| formula | symmetry | case | theory | remark | result |
|---|---|---|---|---|---|
| K2Pb2O3 | I213 | neutral K vacancy, 28-atom cell | v2-sregTM | doubtful | net spin moment of the cell 0.490 μB; largest spin moment on one atom 0.040 μB |
| As₂Ga₃P | #156 | neutral missing arsenic atom (site 1 of 4), supercell of 36 atoms | MS1 | doubtful: the moment doesn't fit the electron count, so bands are partly filled on this k-mesh | net spin moment of the cell 0.875 μB; largest spin moment on one atom 0.100 μB |
| Al₇As₃P₃Sb | #44 | neutral missing arsenic atom (site 3 of 3), supercell of 28 atoms | DFT (PBEsol) | doubtful | net spin moment of the cell 0.085 μB; largest spin moment on one atom 0.009 μB |
| ordered Cd₀.₅Hg₀.₅S₀.₅Te₀.₅ | #156 | neutral missing mercury atom (site 1 of 3), supercell of 36 atoms | DFT (PBEsol) | doubtful | net spin moment of the cell 0.483 μB; largest spin moment on one atom 0.034 μB |
| Hf4TiS10 | P-3m1 | Nb substituting for Ti, 1 in 4 | TM | doubtful | net spin moment of the cell 1 μB; largest spin moment on one atom 0.408 μB |
| Ag₂F₅Mn | #15 | mercury incorporated on the silver sublattice, 1/8 substitution | DFT (PBEsol) | doubtful: it relaxed to a cell whose proportions differ from the given one's by over 8% | net spin moment of the cell 1 μB; largest spin moment on one atom 3.289 μB |
| Cu₂TeY₂ | #187 | manganese incorporated on the copper sublattice (site 2 of 2), dopant: Mn, 12.5% | DFT (PBEsol) | doubtful | net spin moment of the cell 3.08 μB |
| F₆GaNb | #148 | zirconium incorporated on the niobium sublattice, 1/4 substitution | r2SCAN meta-GGA | doubtful | net spin moment of the cell 1 μB |
| AgCdCuSe₄Si | #82 | bismuth incorporated on the cadmium sublattice, 1/4 substitution | DFT (PBEsol) | doubtful | net spin moment of the cell 0.185 μB; largest spin moment on one atom 0.054 μB |
| Ag₃NaSe₄Zr | #215 | neutral antisite selenium on the silver sublattice, supercell of 36 atoms | r2SCAN meta-GGA | - | net spin moment of the cell 0.999 μB; largest spin moment on one atom 0.220 μB |
| CaO₄Sn₂ | #74 | arsenic incorporated on the tin sublattice (2-fold site), dopant: As, 25% | mBJ | - | net spin moment of the cell 1 μB; largest spin moment on one atom 0.455 μB |
| AsAuS₄ | #2 | neutral missing gold atom (site 1 of 2), supercell of 36 atoms | TASK | - | net spin moment of the cell 0.997 μB; largest spin moment on one atom 0.255 μB |
| H₄O₄P₂Zn | #51 | chlorine incorporated on the oxygen sublattice (2-fold site), 1/16 substitution | r2SCAN+rVV10 | - | net spin moment of the cell 1 μB; largest spin moment on one atom 0.127 μB |
| pyrochlore-type La₂O₇Zr₂ | - | bromine incorporated on the oxygen sublattice (next to 4 La), 1/28 substitution | AM05 | - | net spin moment of the cell 1 μB; largest spin moment on one atom 0.209 μB |
| ordered Cd₀.₆Zn₀.₄S₀.₆Te₀.₄ | #8 | gallium incorporated on the cadmium sublattice (site 3 of 3), 1/9 substitution | LAK | doubtful: the moment doesn't fit the electron count, so bands are partly filled on this k-mesh | net spin moment of the cell 0.778 μB; largest spin moment on one atom 0.231 μB |
| Ga3AlNP3 | P3m1 | neutral Ga interstitial, 32-atom cell | BEEF-vdW | doubtful | net spin moment of the cell 0.112 μB; largest spin moment on one atom 0.025 μB |
| hexagonal LiO | #194 | arsenic incorporated on the oxygen sublattice, dopant: As, 2.78% | r2SCAN meta-GGA | - | net spin moment of the cell 1 μB; largest spin moment on one atom 0.169 μB |
| Cd₆SSe₃Te₂ | #6 | antimony incorporated on the tellurium sublattice (site 1 of 2), 1/8 substitution | r2SCAN meta-GGA | doubtful | net spin moment of the cell 0.998 μB; largest spin moment on one atom 0.214 μB |
| MoO₄Zn | #13 | palladium incorporated on the zinc sublattice, 1/4 substitution | BEEF-vdW | - | net spin moment of the cell 2 μB; largest spin moment on one atom 1.192 μB |
| AsCd₃I₃ | #6 | tin incorporated on the arsenic sublattice, 1/4 substitution | r2SCAN+rVV10 | - | net spin moment of the cell 0.999 μB; largest spin moment on one atom 0.184 μB |
| F₆NaPtRb | #149 | neutral interstitial fluorine, supercell of 27 atoms | MS-B86bl | - | net spin moment of the cell 1 μB; largest spin moment on one atom 0.279 μB |
| zinc blende BN | - | manganese incorporated on the boron sublattice, 1/27 substitution | r2SCAN meta-GGA | - | net spin moment of the cell 4 μB |
| H₆Li₄Os | #167 | iridium incorporated on the osmium sublattice, 1/4 substitution | vdW-DF-cx | doubtful | net spin moment of the cell 0.136 μB; largest spin moment on one atom 0.025 μB |
| BaK₄O₁₂U₃ | #229 | nitrogen incorporated on the oxygen sublattice (next to 2 U), 1/24 substitution | LDA+U | - | net spin moment of the cell 1 μB; largest spin moment on one atom 0.580 μB |
| CrMg₂N₄Sr | #31 | sulfur incorporated on the nitrogen sublattice (site 1 of 3), 1/16 substitution | r2SCAN meta-GGA | - | net spin moment of the cell 1 μB; largest spin moment on one atom 0.785 μB |
| defect chalcopyrite Ga₂Se₄Zn | - | bismuth incorporated on the zinc sublattice, 1/5 substitution | r2SCAN meta-GGA | - | net spin moment of the cell 1 μB; largest spin moment on one atom 0.285 μB |
| HfMn4In | F-43m | neutral In vacancy, 24-atom cell | r2SCAN meta-GGA | doubtful | net spin moment of the cell 53.88 μB |
| Bi₂S₂Se | #71 | arsenic incorporated on the selenium sublattice, dopant: As, 20% | r2SCAN meta-GGA | - | net spin moment of the cell 0.998 μB; largest spin moment on one atom 0.387 μB |
| Cs₂H₂S₄Th | #2 | phosphorus incorporated on the sulfur sublattice (next to 2 Th), 1/16 substitution | r2SCAN meta-GGA | - | net spin moment of the cell 1 μB |
| AgAl₃Ti₂ | #166 | neutral helium at an interstitial site, supercell of 24 atoms | MS-PBEl | doubtful | net spin moment of the cell 4.164 μB; largest spin moment on one atom 0.541 μB |
| ordered Ga₀.₇₅Al₁.₂₅NP | #6 | neutral missing phosphorus atom (site 1 of 4), supercell of 32 atoms | r2SCAN meta-GGA | - | net spin moment of the cell 0.996 μB; largest spin moment on one atom 0.122 μB |
| CsFeMo2O8 | P-3 | neutral Li interstitial, 36-atom cell | r2SCAN meta-GGA | not the ground state | net spin moment of the cell 14 μB; largest spin moment on one atom 3.977 μB |